Simulation summary

wurtzite AlN (P63mc), interstitial N, charge -2, spin 1/2, about Cs symmetry, nucleus: Al with 4 N at 1.77 to 1.90 Å, 3.1 Å from the atom with the most spin by PBEsol on HSE06 geometries (remark: this charge is never the stable one; the sign means little, as η is near 1) -> quadrupole coupling constant CQ(²⁷Al) -10.6 MHz